Simulation summary

Q: What does PBEsol give for a (100) slab of cerium nickel phosphide (CeNi2P2) (I4/mmm, #139) (5.8 Å slab)?
A: The mean distance to the nearest neighbour is 2.348 Å, the distance between the film's outermost nuclei is 4.011 Å and the shortest distance between two atoms is 2.188 Å.

Q: What does PBEsol give for a neutral vacant oxygen site (Va_O) (site 3 of 4) in sodium titanium oxide (Na4TiO4) (P-1, #2) (supercell size: 36 atoms, reference: pure elements)?
A: The formation energy is 5.61 eV.

Task: estimate the LDA result for vanadium rhodium carbide (V2RhC) (P6_3/mmc, #194) (remark: doubtful: it includes the strain energy of another functional's geometry).
Answer: formation energy -0.55 eV/atom

Task: estimate the HSE03 result for a neutral vacant oxygen site (Va_O) (site 3 of 3) in MoCaSiO5 (C2/c, #15) (32 atoms/cell).
Answer: calculated gap between filled and empty levels 0.820 eV and largest spin moment on one atom 1.208 μB

Q: What does HSE06 give for hafnium nickel germanide (Hf3NiGe2) (Pnma, #62)?
A: The calculated band gap is 0.00 eV.

Q: What does mTASK give for NbW4Mo5 (P4/mmm)?
A: The density of states within about 0.2 eV of the Fermi level is 0.512 states/eV per atom.

Q: What does PBEsol give for the (110) surface of VGeO4 (I41md) (6.6 Å film)?
A: The magnetic moment is 0.17 μB/atom.

Task: estimate the PBEsol result for a slab cut parallel to the (100) plane of strontium copper oxide (SrCuO2) (thickness ≈ 9 Å, Co substituted for the outermost Cu).
Answer: calculated band gap 0.00 eV

Q: What does v2-sregTM give for magnesium incorporated on the copper sublattice (Mg_Cu) in C16 CuAl2 (with 6.25% magnesium) (remark: doubtful: the k-mesh, or the interpolation on it, may be too coarse)?
A: The density of states within about 0.4 eV of the Fermi level is 0.342 states/eV per atom.

Task: estimate the PBEsol result for SnGe7 (Pm).
Answer: density of states within about 0.4 eV of the Fermi level 0.088 states/eV per atom

Q: What does PBEsol give for a slab cut parallel to the (100) plane of tantalum ruthenium germanide (TaRu2Ge) (thickness: approx. 8 Å, indexing: ordered cell, substitution: Cu for outermost Ru)?
A: The mean distance to the nearest neighbour is 2.583 Å, the height between the outermost atoms is 6.143 Å and the distance from a replaced site to the nearest atom of the rest of the film is 2.617 Å.

Q: What does PBEsol+DMFT give for a (010) slab of iron silver sulfide (Fe2AgS3) (P2_1/c, #14) (9.2 Å slab)?
A: The largest lasting moment of a d shell in the paramagnet is 1.857 μB, the largest instantaneous moment of a d shell is 2.435 μB and the mass enhancement of the quasiparticles is 2.399.